Calculated properties

SnGaCu₂La (space group P4/nmm, tetragonal) was studied in r2SCAN, where its calculated density equals 7.60 g/cm3.
Within r2SCAN+U, W₂CoLa₂Sr₂O₁₂ (space group R3̄m, rhombohedral) is found to have a calculated density of 7.37 g/cm3.
ScNaAs₂O₇ (space group C2, monoclinic) was studied in r2SCAN, where its calculated density equals 3.81 g/cm3.
IrCa₂O₄ (space group Cmmm, orthorhombic) was studied in r2SCAN, where its calculated density equals 5.58 g/cm3.